Computed values

With ωB97M-V//ωB97X-D3(BJ), we obtain for the gas-phase dissociation TeMe(OSiMe3)⁻ → Te(OSiMe3)⁻ + CH3 (remark: not checked against measurements) a dissociation energy at 0 K of 1.08 eV.